Computed values

AgMo [Cmmm, no. 65] (uniaxially strained by -1% along [001]) was studied in LAK, where its DOS near EF (about ±0.2 eV) equals 0.728 states/eV per atom, its E(ε) − E(0) equals 0.400 meV/atom and its uniaxial stress (tension positive) equals -1.210 GPa.

Si4Ti3W [Pmm2, no. 25] (uniaxially strained by -1% along [001]) was studied in r2SCAN (remark: doubtful: the average over energy may be far from the value at the Fermi level itself, and can even change the other way), where its DOS near EF (about ±0.2 eV) equals 0.431 states/eV per atom.